Simulation summary

amorphous InGaZnO4 (cooled at 3 K/ps), Zn atom (bonded to 4 O; 2.99 Å from the defect) at interstitial H (charge -1; as H on metal; nearest metals Zn at 1.5 Å, Ga at 2.5 Å, Ga at 2.7 Å, In at 2.9 Å and Ga at 3.0 Å) by LAK on r2SCAN geometries (remark: such values missed their lab check; a learned potential made the glass; usually not the lowest form at this charge; includes a lasting rearrangement of the glass) => ⁶⁷Zn quadrupole coupling constant (C_Q) 18.9 MHz
oxidative addition reaction MoCl4 + N2H4 → Mo(NH2)2Cl4 in the gas phase by r2SCAN-D4//ωB97X-D3(BJ) (remark: the same calculation in ωB97M-V missed its lab check on activation energies) => enthalpy change from the isolated reactants to the transition state of step 2 of 2 on the S = 1 surface at 298 K 1.8 kJ/mol
amorphous 1:3:2 indium-gallium-zinc oxide, Ga atom (bonded to 4 O; 3.86 Å from the defect) at an O vacancy holding one H (charge +1; as H on metal; the missing O was bonded to 2 Ga and 1 Zn; nearest metals Ga at 1.7 Å, Zn at 1.9 Å, Ga at 2.1 Å, Ga at 2.9 Å and In at 3.5 Å) by r²SCAN (remark: not checked against measurements; a learned potential made the glass; without the cell's charged background, about 0.2 eV higher per unit of positive charge; with the core hole its sign may differ) => initial-state Ga 1s core-level binding energy shift relative to the Ga average in the defect-free film 0.14 eV, initial-state Ga 1s core-level binding energy shift relative to the same atom in the defect-free structure -0.04 eV
S at the Σ11 (113)[1-10] symmetric tilt grain boundary of fcc Cu, one solute atom per 0.85 nm² by r²SCAN (remark: only its sign was checked against measurements) => Rice-Wang strengthening energy per solute atom (positive = strengthening, negative = embrittling), solute in its most stable site on either fracture surface -2.23 eV, areal change in separation energy caused by the solute, for the most favorable site on either fracture surface -0.42 J/m2
Co (P6_3/mmc), cleavage through a sheet of Cu on Co sites in the (0001) plane, 4.78 Cu per nm² or 1 per 4 primitive cells of the plane, neutral cell, cut between atomic planes 1.98 Å apart by PBEsol => maximum local magnetic moment at a rigid opening of 0.25 Å 1.70 Bohr magnetons, maximum local magnetic moment at a rigid opening of 0.45 Å 1.73 Bohr magnetons, maximum local magnetic moment at a rigid opening of 0.53 Å 1.73 Bohr magnetons, maximum local magnetic moment at a rigid opening of 0.65 Å 1.74 Bohr magnetons, maximum local magnetic moment at a rigid opening of 0.9 Å 1.76 Bohr magnetons, maximum local magnetic moment at a rigid opening of 1.4 Å 1.76 Bohr magnetons
gaseous SiF3(OMe) by PBE0-D3(BJ) => Si-F bond length (central atom to ligand) 1.573 Å, Si-O bond length (central atom to ligand) 1.596 Å, partial charge on the central Si from IAO population analysis 2.08 e, atoms-in-molecules (AIM) charge of the central Si atom 3.33 e
silicon-rich a-SiN:H ([H] = 13 at.%, cell composition Si52N56H16), reaction Si-Si + HF → Si-F + H-Si of one molecule with one Si-Si bond, at one 2.44 Å bond picked for a low product, with the attacked Si bonded to 3 N and 1 Si, and the leaving Si to 3 N and 1 Si at angles of 90°, 114° and 119° to the bond by r2SCAN+rVV10 (remark: not checked against measurements; the glass is a bond-switching model) => pre-reactive complex energy relative to the separated reactants (free molecule and empty glass) 0.78 eV
adsorbate-free Mo (110) facet, surface Mo atom (bonded to 10 Mo, and to 2 F of the adsorbate; level with the adsorbate-free surface's top heavy atom; one of 2 alike) beside the adsorbed product of the step WF4* → WF3* + F* (earlier: WF6 dissociates at its bond to F, then the fragment gives F to the face), coverage 0.89 per nm² by PBEsol ΔSCF on r2SCAN+rVV10 geometries (remark: its lab check passed, but had no case like this; the product may have lower forms) => Mo 3d5/2 binding energy (referenced to the Fermi level, calibrated to one measured line) 227.98 eV, Mo 3d5/2 binding energy shift relative to the substrate peak 0.09 eV
OH-terminated a-WO3 (4.1 OH/nm²) as a model for tungsten native oxide, tetrakis(dimethylamido)hafnium adsorbed on a full inhibitor layer of acetic acid (bound by AcOH + OH* → C2H3O2* + H2O; 3.4 per nm²), less one molecule per cell,, 1.46 nm² cell by r2SCAN+rVV10 (remark: one patch of a glass that a learned potential made) => closest N···W contact, N of the molecule to W of the surface 2.20 Å, closest Hf···O contact, Hf of the molecule to O of the surface 2.22 Å, Hf height of the precursor above the pristine layer's top heavy atom 0.6 Å, net Bader charge of the adsorbed molecule 0.30 e
Si, interstitial Fe atom adjacent to B on a lattice site, charge +1, spin 2, about Cs symmetry, nucleus: Si with 4 Si at 2.36 to 2.40 Å and 1 Fe at 2.87 Å, 2.87 Å from the atom with the most spin, mean of 2 alike by PBEsol on HSE06 geometries (remark: the isotropic part lacks core polarization) => isotropic part of the ²⁹Si hyperfine tensor -6.05 MHz, anisotropic ²⁹Si hyperfine constant b (A∥ = a + 2b) -0.68 MHz
oxygen vacancy in amorphous indium–gallium–zinc oxide (In:Ga:Zn atomic ratio 1:1:2), 162-atom sample no. 8 by DD-PBE0 + transition-state theory with r2SCAN prefactors (remark: a learned potential made the glass; not checked against measurements; corrected for the glass's own relaxation) => Ea of defect diffusion in charge state +2, 100–400 °C 1.07 eV, log10 of the diffusion prefactor in cm²/s (charge +2, 100 to 400 °C) -1.9
gas-phase dissociative ionization e⁻ + Hf(tBu)Cl3 → Hf(tBu)Cl2⁺ (rearranged) + Cl + 2 e⁻ by B2GP-PLYP-D3(BJ)//ωB97X-D3(BJ) (remark: not checked against measurements) => thermodynamic threshold (T = 0 K) 11.91 eV
Cu substituting for Ir at the Σ5 (310)[001] symmetric tilt grain boundary in IrAl with the CsCl structure, one solute atom per 0.85 nm² by RPBE (remark: not checked against measurements) => change in Griffith work of interfacial separation per solute atom (Rice-Wang, negative if embrittling), solute kept at the site where cleavage finds it -0.16 eV
C2H4* → CH2CH* + H* on Ru(0001) precovered with 9.8 CH/nm², 1.02 nm² cell by RPBE//rev-vdW-DF2 (remark: any barrier to entering the layer is left out) => energy of the activated complex relative to the reactant in the gas phase 0.61 eV
C_3≡Si• defect near the interface of SiO2 on the polar faces of 4H-SiC, 0.8 Å into the 4H-SiC from interface 1, the Si face, (0001), of 4H-SiC against SiO2, total charge 0, reaction: Si• + HCl → Si-Cl + H by r²SCAN (remark: one path at one site in one model; the released atom ends up bonded, not free; not checked against measurements) => reverse energy barrier 2.43 eV
IrCl(CO)2(a) → Ir(CO)2(a) + Cl(a) on the Ir(111) facet by optB88-vdW//rev-vdW-DF2 (remark: this method puts whole depositions too far uphill) => ΔrE for separately adsorbed species 0.15 eV
aqueous cleavage of the Ga-N bond of [Ga(OH)3-NH2]⁻ (a cluster model of GaN in an alkali) by HF with H3O⁺, 3 further explicit waters, etchant at 1 mol/L, its parts already together, a path on which the metal first binds the new group by r2SCAN-D4/SMD//B3LYP-D4 (remark: this method missed its lab check; includes the metal's uptake of water; the metal may hold too few waters) => G(reactant complex) − G(separated reactants) at 25 °C -122.5 kJ/mol, relative Gibbs energy of TS1 (Ga-F formation, 25 °C, separated reactants taken as zero) -112.3 kJ/mol, G(intermediate) − G(separated reactants) at 25 °C (bond intact, new non-aqua ligand on the metal) -138.7 kJ/mol, G(TS2) − G(separated reactants) for the Ga–N bond-breaking step at 25 °C -104.9 kJ/mol, ΔGPC relative to isolated reactants (T = 25 °C) -145.1 kJ/mol
short-circuited Zr(0001)/Hf0.5Zr0.5O2(001)/Zr(0001) capacitor with a polar Pca2_1 film, 8 cation planes thick, ordered alloy, hcp Zr strained to fit the film, abrupt single-domain model, polarization counted from cubic fluorite by r2SCAN+rVV10 (remark: not checked against measurements; the electrode is strained by up to 6.6%; an electrode reconstructed) => out-of-plane zero-field polarization of the structure at the film center, relative to cubic fluorite 60.7 μC cm⁻², D (mid-film) 61.9 μC cm⁻², mid-film strain along the film normal, referenced to bulk with identical in-plane lattice constants -0.3 %
reaction Rh(cod)(Cp)* → Rh(cod)* + (Cp)* on Rh(111) precovered with 10.2 H per nm², 1.57 nm² cell, cod: 1,5-cyclooctadiene by rev-vdW-DF2 (remark: this method missed its lab check on clean surfaces' barriers; the clean surface's value is doubtful; the saddle is mainly another motion than the bond's breaking) => transition-state energy relative to that on the clean surface, both referenced to the gas phase 0.45 eV
ZnO, interstitial H atom adjacent to an O vacancy, charge +1, C3v symmetry by HSE06 at r2SCAN's lattice (remark: the H fills the vacancy) => average distance between the defect H and its 3 neighbouring Zn atoms in a supercell of 72 lattice sites sampled at a single k-point 1.943 Å
*SiBrN(CH3)2 → *SiN(CH3)2 + *Br on t-WSi2(112) (tetragonal phase, Si-terminated) by harmonic transition-state theory on rev-vdW-DF2 (remark: this method missed its lab check on barriers) => log10(kf/s⁻¹) at 200 °C 9.9, log10(kf/s⁻¹) at 300 °C 10.3, log10(kf/s⁻¹) at 400 °C 10.7, log10 of the reverse rate constant in s⁻¹ at 300 °C, per site at unit coverages 8.1
WS2, recoiling S atom, 2H polytype, bonded to 3 W, 150-atom cell at 0 K, at r2SCAN+rVV10's lattice, kicked about 3° off the line of one of its bonds, towards that neighbour, 3° from pointing at a bonded neighbour, 47° from the c axis, on a line that passes 0.1 Å from the W atom 2.4 Å ahead, one trajectory after a recoil of 17.2 eV by r²SCAN (remark: not checked against measurements) => stored energy of the relaxed damage 6.59 eV
H2O2 on a free-standing MoS2 monolayer, coverage 0.72 per nm², intact by rev-vdW-DF2//r2SCAN+rVV10 (remark: not checked against measurements) => adsorbate binding energy Eb (more negative = stronger binding) -0.20 eV
Si3N4(0001) (β phase) covered by NH2 at 6.0 per nm² and NH at 6.0 per nm², etch step (*N)2(*NH)Si(NH2) + H2O(g) → (*N)2(*NH)Si(OH) + NH3(g) (H2O replacing NH2), 1.50 nm² cell by ωB97M-V//r2SCAN+rVV10 (remark: r2SCAN+rVV10 missed its lab check on barriers) => forward activation barrier starting from the adsorbed reactant 1.65 eV, transition-state energy vs. reactants at infinite separation 1.26 eV, Ea,rev (from the adsorbed products) 2.19 eV
MoC (P-6m2), Ru diffusion by exchange with a vacancy, on Mo's site, paired with a vacancy of Mo by optB86b-vdW on r2SCAN geometries (remark: not checked against measurements) => Eb(solute–vacancy), with Eb > 0 for attraction 0.28 eV
gas-phase abstraction Ir(EtCp)(cod) + CH3 → Ir(cyclo[CH2CH2CHCHCH2CHCHCH])(EtCp) + CH4, cod: 1,5-cyclooctadiene by transition-state theory with Eckart tunneling on r2SCAN-D4//ωB97X-D3(BJ) (remark: not checked against measurements) => log10 of the high-pressure-limit rate constant (cm³ molecule⁻¹ s⁻¹) at 100 °C -15.3, log10 of the high-pressure-limit rate constant (cm³ molecule⁻¹ s⁻¹) at 200 °C -14.9, log10 of the high-pressure-limit rate constant (cm³ molecule⁻¹ s⁻¹) at 300 °C -14.6, log10 of the high-pressure-limit rate constant (cm³ molecule⁻¹ s⁻¹) at 400 °C -14.4
a-SiCN:H (21 at.% H, Si46N32C26H28), reaction Si-N + NH3 → Si-NH2 + H-N of one molecule with one Si-N bond, at one 1.73 Å bond picked as typical, with the attacked Si bonded to 1 H, 2 N and 1 C, and the leaving N to 3 Si at angles of 123° and 126° to the bond, at the transition state by r2SCAN+rVV10 (remark: the glass is a bond-switching model; the attacked bond doesn't fully break) => imaginary wavenumber ν̃‡ with the spectator glass atoms fixed 1040 cm⁻¹, separation between the Si under attack and the departing N 1.93 Å, distance between the attacked Si and the N of the molecule 1.86 Å, distance d(N–H) between the molecule's N and the H being transferred 1.28 Å, N(leaving)–H(transferred) distance 1.22 Å
planar-constrained hexagonal h-AlN with 4.17% of the cations replaced by Mg and 4.17% by Ti, stress-free, one quasi-random Al44Mg2Ti2N48 cell by r2SCAN+rVV10 => Al effective coordination number 4.7, average bond distance of Al to its bonded neighbors 1.948 Å, Mg effective coordination number 4.9, average bond distance of Mg to its bonded neighbors 2.064 Å, Ti effective coordination number 4.8, average bond distance of Ti to its bonded neighbors 1.979 Å
gaseous HfI(NMe2), name: (dimethylamido)iodohafnium by PBE0-D3(BJ)//ωB97X-D3(BJ) (remark: not checked against measurements; probably a little low, as the bonds to iodine come out too short) => EA (vertical) 0.60 eV, VDE (anion) 0.90 eV
gaseous Ir(cod)Cl, cod: 1,5-cyclooctadiene by ωB97X-D3(BJ) => total dipole moment 4.66 D
the reaction AlH(CH3)2* → AlH(CH3)* + CH3* on Al-terminated RuAl(100) by rev-vdW-DF2 (remark: this method puts whole depositions too far uphill) => ΔrE for separately adsorbed species 0.50 eV
single gas-phase pair of neutral Al and Rh atoms, lowest electronic state found, spin-unrestricted by scalar-relativistic MP2 (remark: unlike r2SCAN's) => twice the total spin projection (2S_z) at 0.4 Å 0.00, twice the total spin projection (2S_z) at 0.45 Å 0.00, twice the total spin projection (2S_z) at 0.5 Å 0.00, twice the total spin projection (2S_z) at 1 Å 0.00